Calculated properties

According to PBEsol, a neutral Cd interstitial in CaCd3 in Pm-3m (32-atom cell, Cd-rich) has a formation energy E_f of -1.26 eV. At the PBE level, the neutral O vacancy (site 1 of 4) in HZO in Pc (24-atom cell, from the pure elements) (remark: doubtful: it includes the strain energy of another functional's geometry) shows a formation energy E_f of 6.19 eV. According to PET-OMAD-S (machine-learned potential), the neutral Ge self-interstitial in SiGe in P1 (32-atom cell, Si-rich) has a formation energy E_f of 3.27 eV. According to PBEsol, neutral Sn on the Si site (site 1 of 4) in SnSi4C5 in R3m (40-atom cell, from the pure elements) has a formation energy E_f of 2.45 eV.